First-principles data

| Compound | Symmetry | System | Theory | Remark | Result |
|---|---|---|---|---|---|
| Mn₃Ga₂Al₂ intermetallic | - | thin (100)-oriented layer, about 8 Å thick (on the ordered crystal's own axes), with Tl for the outermost Al | r²SCAN | - | DOS near E_F (about ±0.2 eV) 0.474 states/eV per atom; spin polarization near E_F -28.61 %; maximum spin magnetic moment on a single atom 3.821 μB |
| Rh₃Al₄ intermetallic | No. 166 | (0001)-oriented surface, 20.2 Å film | optB86b-vdW | - | DOS near E_F (about ±0.2 eV) 0.461 states/eV per atom |
| Ni₂CuAl₅ intermetallic | No. 160 | (112̄0)-oriented surface, 6.9 Å film | r²SCAN | - | DOS near E_F (about ±0.2 eV) 0.532 states/eV per atom |
| strontium gold silver germanide (SrAu₂AgGe) | No. 44 | (100)-oriented surface, 8.8 Å film | r²SCAN | - | DOS near E_F (about ±0.2 eV) 0.383 states/eV per atom |
| V₄GeSiN₂ | No. 187 | - | GGA-PBEsol | - | DOS near E_F (about ±0.2 eV) 0.853 states/eV per atom; modulus of rigidity (Hill average) 101.5 GPa; E_Hill 263.2 GPa; single-crystal elastic constant C11 312.6 GPa; single-crystal elastic constant C12 151.2 GPa; single-crystal elastic constant C13 169.3 GPa |
| Ti₅C₄O (001) | No. 71 | 7.6 Å film | r2SCAN+rVV10 | - | DOS near E_F (about ±0.2 eV) 0.236 states/eV per atom |
| hafnium telluride (HfTe₄) | No. 124 | (110)-oriented surface, 13.8 Å film | r²SCAN | - | DOS near E_F (about ±0.2 eV) 0.154 states/eV per atom |
| scandium telluride (Sc₃Te₄) | No. 12 | (110)-oriented surface, 7.8 Å film | SOGGA | - | DOS near E_F (about ±0.2 eV) 0.683 states/eV per atom |
| indium palladium antimonide (InPd₄Sb₃) | No. 44 | - | HSE06 | - | DOS near E_F (about ±0.2 eV) 0.336 states/eV per atom |
| Hf3RhCu2 | - | (110) film, about 9 Å thick ({110} on the underlying cubic axes), with Ni for the outermost Cu | GGA-PBEsol | - | DOS near E_F (about ±0.2 eV) 0.860 states/eV per atom |
| NpPd₃ intermetallic | No. 194 | (0001)-oriented surface, 7.1 Å film | LDA | - | DOS near E_F (about ±0.2 eV) 3.174 states/eV per atom; spin polarization near E_F 86.70 %; maximum spin magnetic moment on a single atom 3.400 μB |
| Y₃Cu₂ intermetallic | No. 65 | (110)-oriented surface, 4.2 Å film | r²SCAN | - | DOS near E_F (about ±0.2 eV) 1.065 states/eV per atom |
| Ag₂Cu₅ intermetallic | No. 139 | - | MGGAC | - | DOS near E_F (about ±0.2 eV) 0.281 states/eV per atom |
| NbSn2S6 | R-3 | sheet, 1 layer | GGA-PBEsol | - | DOS near E_F (about ±0.2 eV) 0.250 states/eV per atom |
| magnesium gallium arsenide (MgGaAs) | No. 5 | (001)-oriented surface, 15.0 Å film | rVV10 | doubtful: the cell's symmetry or starting geometry may have kept it from a lower structure | DOS near E_F (about ±0.2 eV) 0.040 states/eV per atom |
| Ca2CuO3 | Immm | (100) surface, 6.5 Å film | GGA-PBEsol | - | DOS near E_F (about ±0.2 eV) 0.252 states/eV per atom |
| titanium niobium oxide (TiNbO₄) | - | thin (110)-oriented layer, about 7 Å thick ({100} on the underlying tetragonal axes) | LDA | - | DOS near E_F (about ±0.2 eV) 0.343 states/eV per atom |
| SrPdSi | P213 | (001) surface, 13.0 Å film | vdW-DF | - | DOS near E_F (about ±0.2 eV) 0.491 states/eV per atom |
| Pt₃Ag₂ intermetallic | - | thin (0001)-oriented layer, about 12 Å thick, with Ru for the outermost Pt | GGA-PBEsol | - | DOS near E_F (about ±0.2 eV) 1.187 states/eV per atom; spin polarization near E_F 11.63 %; maximum spin magnetic moment on a single atom 0.949 μB |
| W2B | I4/mcm | - | GGA-PBEsol | - | DOS near E_F (about ±0.2 eV) 0.578 states/eV per atom |
| BaPt₂Zn₄ intermetallic | No. 136 | (100)-oriented surface, 11.8 Å film | GGA-PBEsol | - | DOS near E_F (about ±0.2 eV) 0.351 states/eV per atom |
| Co4NiAl5 | P4/mmm | (110) surface, 6.0 Å film | HSE06 | - | DOS near E_F (about ±0.2 eV) 0.263 states/eV per atom |
| HfTa₄C₅ (tetratantalum hafnium pentacarbide) | No. 139 | (001)-oriented surface, 11.2 Å film | r²SCAN | - | DOS near E_F (about ±0.2 eV) 0.424 states/eV per atom |
| RhZn2Ga | P63/mmc | (0001) surface, 15.8 Å film | optB88-vdW | - | DOS near E_F (about ±0.2 eV) 0.468 states/eV per atom |
| magnesium iridium antimonide (Mg₂Ir₃Sb) | - | thin (101̄0)-oriented layer, about 8 Å thick (on the ordered crystal's own axes), with Cd for the outermost Mg | HSEsol | - | DOS near E_F (about ±0.2 eV) 0.468 states/eV per atom |
| Mg₂PtPd₃ intermetallic | No. 65 | - | r²SCAN | - | DOS near E_F (about ±0.2 eV) 0.419 states/eV per atom |
| BaSc2As2 | I4/mmm | (100) surface, 6.6 Å film | GGA-PBEsol | - | DOS near E_F (about ±0.2 eV) 1.252 states/eV per atom |
| YSc4 | I4/m | - | r²SCAN | - | DOS near E_F (about ±0.2 eV) 1.862 states/eV per atom |
| Ta₄IrCo intermetallic | No. 124 | (101)-oriented surface, 7.8 Å film | GGA-PBEsol | - | DOS near E_F (about ±0.2 eV) 1.030 states/eV per atom |
| Zr₂TiNi intermetallic | No. 99 | (110)-oriented surface, 6.5 Å film | GGA-PBEsol | - | DOS near E_F (about ±0.2 eV) 1.464 states/eV per atom |
| zirconium titanium silicide (ZrTiSi) | - | thin (001)-oriented layer, about 7 Å thick (on the ordered crystal's own axes) | HSE06 | - | DOS near E_F (about ±0.2 eV) 0.653 states/eV per atom |
| BaCu₂Ga₅ intermetallic | No. 71 | (010)-oriented surface, 14.2 Å film | HSE12s | - | DOS near E_F (about ±0.2 eV) 0.254 states/eV per atom |